Simulation summary

r2SCAN+rVV10 gives the (10-10) face of trigonal Ca3Mg2Cu2Sb4 (calcium magnesium copper antimonide) (#164) (outermost layer half a layer of Ca, subsurface MgCuSb2, from the bulk band edges) an EA of 2.10 eV.
r²SCAN gives the (100) face of perovskite SnBaO3 (outermost layer BaO, subsurface SnO2, from the bulk band edges) an EA of 2.43 eV. Experimentally, SnBaO3 (Pm-3m) has an electron affinity of 3.91 eV.
r²SCAN gives the (100) surface of Mg2B24C (P-4n2) (ending in Mg2C over 2 B, from the bulk band edges) an EA of 1.77 eV.
HSE gives the (001) face of monoclinic MnTiS4 (manganese titanium sulfide) (#10) (outermost layer 2 S, subsurface MnTi, from the bulk band edges) an EA of 5.62 eV.
r²SCAN predicts that the (110) face of alpha-UNa2O4 (outermost layer Na, subsurface O, from the bulk band edges) has an EA of 2.87 eV.
HSE gives the (101) face of triclinic BiAuCl6 (bismuth gold chloride) (#2) (outermost layer Cl (out of 4 Cl), subsurface Cl, Cl, 3 Cl (out of 4 Cl) and Cl, from the bulk band edges) an EA of 6.15 eV.
HSE gives the (10-10) face of trigonal ordered ZnTe0.5Se0.5 (#156) (outermost layer ZnTe, subsurface ZnSe, from the bulk band edges) an EA of 4.11 eV.
r²SCAN predicts that the (010) face of monoclinic Ba2CaUO6 (barium calcium uranium oxide) (#14) (outermost layer O, subsurface O and Ba2CaUO2, from the bulk band edges) has an EA of 3.41 eV.